Calculated properties

Crystal  Method  Remark  Electrical resistivity at 300 K from the Kubo-Greenwood formula [μΩ·cm]
amorphous Zr78Si22  r2SCAN meta-GGA  a learned potential made the glass  179